an adlayer of AlF on Ru(0001), 1.02 nm² cell by RPBE//rev-vdW-DF2 (remark: not checked against measurements) => average adsorption energy per adsorbate at a coverage of 1.0 nm⁻² (negative if bound) -2.54 eV, average adsorption energy per adsorbate at a coverage of 7.9 nm⁻² (negative if bound) -2.82 eV, average adsorption energy per adsorbate at a coverage of 11.8 nm⁻² (negative if bound) -2.71 eV, average adsorption energy per adsorbate at a coverage of 13.8 nm⁻² (negative if bound) -2.47 eV, average adsorption energy per adsorbate at a coverage of 14.7 nm⁻² (negative if bound) -2.36 eV, average adsorption energy per adsorbate at a coverage of 15.7 nm⁻² (negative if bound) -2.28 eV